DFT results

At the HSE level, Cu substituting for Zn (site 3 of 4) in MgZn2O3 (space group Amm2) (1 in 8) shows a net μ_spin per cell of 1 μB and a highest spin moment of any atom of 0.754 μB.
At the r²SCAN level, As(Te) in potassium thallium telluride KTlTe2 (space group I4/mcm) (1 in 16) shows a net μ_spin per cell of 1 μB and a highest spin moment of any atom of 0.517 μB.
At the GGA-PBEsol level, Se substituting for Br in InSnVBr6 (space group P312) (1 in 18) shows a net μ_spin per cell of 5 μB and a highest spin moment of any atom of 1.964 μB.
At the GGA-PBEsol level, Zn substituting for Nb in KNbO3 (space group Pm) (1 in 8) (remark: doubtful) shows a net μ_spin per cell of 2.986 μB and a highest spin moment of any atom of 0.372 μB.
According to HSE, P(N) in manganese nitride Mn8N (space group Fm-3m) (1 in 4) has a net μ_spin per cell of 118.2 μB and a highest spin moment of any atom of 4.024 μB.
At the r²SCAN level, Co(Fe) in FeAsO4 (space group P-1) (1 in 10) shows a net μ_spin per cell of 1 μB and a highest spin moment of any atom of 3.949 μB.
At the PBEsol+SOC level, Ti(Cu) in CuBS2 (space group I-42d) (25% Ti) (remark: doubtful: the moment doesn't fit the electron count, so bands are partly filled on this k-mesh) shows a net μ_spin per cell of 2.836 μB, a highest spin moment of any atom of 1.588 μB and a largest orbital moment magnitude on any atom of 0.024 μB.
At the r²SCAN level, N(O) (site 2 of 3) in sodium neptunium oxide Na3NpO4 (space group Fmmm) (1 in 16) shows a net μ_spin per cell of 7 μB and a highest spin moment of any atom of 2.262 μB.
According to GGA-PBEsol, Ge(In) (next to 3 As and 1 P) in In2Al4P3As3 (space group P3m1) (1 in 8) (remark: doubtful: the moment doesn't fit the electron count, so bands are partly filled on this k-mesh) has a net μ_spin per cell of 0.556 μB and a highest spin moment of any atom of 0.069 μB.
At the r²SCAN level, Rh(W) in barium tungsten oxide Ba3W2O9 (space group R-3c) (1 in 4) shows a net μ_spin per cell of 3 μB and a highest spin moment of any atom of 1.093 μB.
At the r2SCAN+rVV10 level, a Re dopant on a Se site (site 1 of 2) in epsilon-InSe (substitution level 1/16) shows a net μ_spin per cell of 3 μB and a highest spin moment of any atom of 2.523 μB.
According to HSE, neutral V(Fe) (4-fold site) in magnesium chromium iron oxide MgCr3Fe2O8 (space group R3m) (28-atom cell) (remark: doubtful: the run may have ended in a false, metastable or unconverged electronic or spin state) has a net μ_spin per cell of 20 μB.
According to GGA-PBEsol, As(Al) (next to 3 C) in Al6C3N2 (space group R-3m) (1 in 18) (remark: doubtful: the moment doesn't fit the electron count, so bands are partly filled on this k-mesh) has a net μ_spin per cell of 0.688 μB and a highest spin moment of any atom of 0.019 μB.
At the rVV10 level, neutral V(Cl) (site 3 of 3) in C3Se2Cl4 (space group P2_1/m) (36-atom cell) shows a net μ_spin per cell of 1 μB and a highest spin moment of any atom of 0.300 μB.
At the r2SCAN+rVV10 level, a neutral F vacancy (3-fold site) in ScNiF5 (space group C2/c) (28-atom cell) (remark: not the ground state) shows a net μ_spin per cell of 7 μB and a highest spin moment of any atom of 1.766 μB.
At the GGA-PBEsol level, a neutral N vacancy in Al4NP2As (space group Pmm2) (32-atom cell) (remark: doubtful: the moment doesn't fit the electron count, so bands are partly filled on this k-mesh) shows a net μ_spin per cell of 0.772 μB and a highest spin moment of any atom of 0.044 μB.
According to GGA-PBEsol, neutral V(Al) (site 3 of 4) in Al6PAs5 (space group Cm) (36-atom cell) (remark: doubtful) has a net μ_spin per cell of 0.158 μB and a highest spin moment of any atom of 0.019 μB.
At the r²SCAN level, Ag substituting for Mn in MgMnHfSe4 (space group Imma) (1 in 4) (remark: doubtful: the moment doesn't fit the electron count, so bands are partly filled on this k-mesh) shows a net μ_spin per cell of 5.181 μB and a highest spin moment of any atom of 4.477 μB.
At the GGA-PBEsol level, Pb(Cd) in copper cadmium tin telluride Cu2CdSnTe4 (space group I-42m) (1 in 4) (remark: doubtful) shows a net μ_spin per cell of 0.199 μB and a highest spin moment of any atom of 0.018 μB.
According to HISS, Ga(Co) (next to 12 Co) in Co-Al compound Co7Al (space group Fm-3m) (1 in 28) (remark: doubtful) has a net μ_spin per cell of 44.01 μB.
According to r2SCAN+D3(BJ), I substituting for S (site 3 of 3) in La3AgSnS7 (space group P63) (1 in 28) has a net μ_spin per cell of 1 μB and a highest spin moment of any atom of 0.182 μB.
At the GGA-PBEsol level, B(C) (site 2 of 2) in rubidium potassium palladium carbide RbKPdC2 (space group P3m1) (1 in 12) (remark: doubtful) shows a net μ_spin per cell of 1 μB and a highest spin moment of any atom of 0.223 μB.
At the HSE level, Be substituting for Si in BaSi2 (space group P4332) (12.5% Be) (remark: doubtful) shows a net μ_spin per cell of 0.250 μB and a highest spin moment of any atom of 0.010 μB.
According to HSE, a neutral As vacancy (site 1 of 4) in Ga3PAs2 (space group P3m1) (36-atom cell) (remark: doubtful) has a net μ_spin per cell of 1 μB and a highest spin moment of any atom of 0.126 μB.